We ran r²SCAN on Os3Te2Se6 [#148] and found that its density is 8.96 g/cm³, its energy above competing phases is 94 meV/atom, its cohesive energy is 4.13 eV/atom and its states at Fermi level is 0.50 per eV per atom.

We ran r²SCAN on the (100) surface of Ti3WC4 [Pm-3m] (slab: large) and found that its adsorption energy of H by r2SCAN is -0.17 eV.

We ran r2SCAN+rVV10 on KI3 [#63] and found that its magnetic moment is 0.00 μB/atom.

We ran r²SCAN on Sc2Rh3Bi2 [#123] and found that its magnetic moment is 0.00 μB/atom.

We ran r²SCAN on Mg3Ga6As8 [#111] and found that its volume is 23.1 Å³/atom.

When SrNb2O4 [#25] is calculated with r²SCAN, the bulk modulus is 160 GPa.

We ran HSE06 on BaAl2HfO6 [#15] and found that its calculated band gap is 6.59 eV.

When the Ti7Si3N9 (0001) surface [#156] is calculated with r²SCAN, the surface energy is 0.06 J/m2.

When ThCd2SiP4 [#121] is calculated with r²SCAN, the bulk modulus is 78 GPa.

When the W3Ga2Si4 (001) surface [#139] is calculated with r2SCAN+rVV10, the surface energy is 1.70 J/m2.

We ran r²SCAN on La2Pb5Sn3 [#65] and found that its magnetic moment is 0.00 μB/atom.

We ran r²SCAN on Cr4C3 [#221] and found that its formation energy is 0.17 eV/atom.